At the PBEsol+D3(BJ) level, Rb2AuCuTe2 (C2/m) shows a mean electron effective mass of 0.25 electron masses.
According to PBEsol, BaAs (P-62m) has a formation energy of -1.07 eV per atom.
According to DD-r2SCANH, RbNa2CuS2 (I4/mmm) has a theoretical band gap of 4.33 eV.
At the PBEsol level, KMnO2 (P2/c) shows a formation energy of -1.67 eV per atom.
At the optB86b-vdW level, Ca2CN2BrI (Cm) (remark: doubtful: it relaxed to a cell whose proportions differ from the given one's by over 8%) shows a volume of 22.5 Å³ per atom.
At the PET-OMat-S (machine-learned potential) level, Ca2Bi2O7 (P-1) shows a lowest optical phonon at the zone centre (negative if imaginary) of 40.12 cm⁻¹.
According to r2SCAN+SOC, SrAgPdSi2 (I-4m2) has a volume of 19.2 Å³ per atom.
According to PBEsol, AgCuIn2S4 (I-4) has a formation energy of -0.48 eV per atom.
At the r²SCAN level, BaSb2O6 (P4/mmm) (ε_biax = -1% in the (001) plane) (remark: without LO-TO splitting) shows a highest zone-center phonon frequency of 926 cm⁻¹.
At the LDA level, Sn9Si (R3m) (ε_biax = +2% in the (0001) plane) shows a density of states within about 0.2 eV of the Fermi level of 0.081 states/eV per atom, an energy relative to the unstrained cell of 7.783 meV/atom and a mean in-plane stress, positive in tension of 1.841 GPa.
According to r²SCAN, CsY2TlSe4 (P-6m2) (-0.5% uniaxial strain along [0001]) has a lowest optical phonon at the zone centre (negative if imaginary) of 36.16 cm⁻¹, a mean electronic relative permittivity of 5.937, a long-wavelength refractive index (mean over directions) of 2.437 and a birefringence (extraordinary less ordinary index) of -0.079.
According to r²SCAN, Sn3SeTe2 (P-3m1) has a bulk modulus of 47 GPa.
According to PBEsol, YAlGe (P-62m) has a density of states within about 0.2 eV of the Fermi level of 0.339 states/eV per atom.
According to LAK, Li2MgCd (Fm-3m) (in the unit cell of Li2MgIn) has a density of states within about 0.2 eV of the Fermi level of 0.337 states/eV per atom and a mean Fermi velocity of 10.48 10⁵ m/s.
At the r2SCAN+SOC level, rhombohedral LaCuO3 (+1.2% axial strain in the [0001] direction) shows a density of states within about 0.2 eV of the Fermi level of 0.258 states/eV per atom, an energy relative to the unstrained cell of 1.095 meV/atom and a uniaxial stress, positive in tension of 2.551 GPa.
At the HSE06 level, CsNaCrCl6 (P312) (remark: doubtful: the run may have ended in a false, metastable or unconverged electronic or spin state; without LO-TO splitting) shows a highest zone-center phonon frequency of 378 cm⁻¹.
According to BEEF-vdW, In2Ga4N4SbAs (C2) has a formation energy of -0.02 eV per atom.
At the PBEsol level, A15 V3Ge (Pm-3n) (-1.2% axial strain in the [110] direction) shows a density of states within about 0.2 eV of the Fermi level of 1.511 states/eV per atom, an energy relative to the unstrained cell of 0.058 meV/atom and a uniaxial stress, positive in tension of -1.150 GPa.
According to SevenNet-0 (machine-learned potential), V3Mo5 (P4/mmm) has a formation energy of -0.15 eV per atom.
According to PBEsol, Mg2SnGe2O8 (C2/m) has a mean electronic relative permittivity of 3.680 and a long-wavelength refractive index (mean over directions) of 1.919.
At the PBEsol level, Cu2ZnSiS4 (Pmn21) shows a lowest optical phonon at the zone centre (negative if imaginary) of 63.34 cm⁻¹, a mean electronic relative permittivity of 7.692 and a long-wavelength refractive index (mean over directions) of 2.773.
According to MACE-MPA-0+D3(BJ) (machine-learned potential), Y2ScAlS6 (R3) has a volume of 21.1 Å³ per atom.
At the PBE0-1/3 level, CaTiF6 (Fm-3m) shows a theoretical smallest direct gap of 8.886 eV.
According to PBEsol, AgYAl (P63/mmc) (in the unit cell of MgYAl) has a density of states within about 0.2 eV of the Fermi level of 0.665 states/eV per atom.
According to WC, KNbO3 (R-3) has a theoretical smallest direct gap of 4.054 eV.
At the PBEsol level, NbS2 (P42/mnm) (pressure: 2.5 GPa) shows a lowest optical phonon at the zone centre (negative if imaginary) of 28.64 cm⁻¹.
According to PBEsol, La4Al2O (I4/mmm) has a density of states within about 0.2 eV of the Fermi level of 0.960 states/eV per atom, a shear modulus (Hill average) of 13.33 GPa, a Young's modulus (Hill average) of 37.07 GPa, an elastic constant C11 of 113.0 GPa, an elastic constant C12 of 33.87 GPa and an elastic constant C13 of 38.46 GPa.
According to PBEsol, Rb3AuI2 (Immm) has a volume of 46.1 Å³ per atom.
According to optPBE-vdW, Hg2Zn2SSe3 (R3m) has a volume of 26.5 Å³ per atom.
According to r²SCAN, Hg2Cd4S3Se3 (P3m1) (on the lattice of Hg2Zn4S3Se3) has a lowest optical phonon at the zone centre (negative if imaginary) of -27.03 cm⁻¹.
At the PET-OMat-S (machine-learned potential) level, TaZrVN3 (P3) shows a bulk modulus of 243 GPa.
At the PBEsol on HSE06 bands+SOC level, CaBe2As2 (P-3m1) shows an electron mobility at 300 K (mean over directions) of 79.71 cm²/(V s), an electron mobility at 300 K (in the basal plane) of 114.9 cm²/(V s), an electron mobility at 300 K (along c) of 9.383 cm²/(V s), a hole mobility at 300 K (mean over directions) of 370.1 cm²/(V s), a hole mobility at 300 K (in the basal plane) of 446.7 cm²/(V s) and a hole mobility at 300 K (along c) of 217.1 cm²/(V s).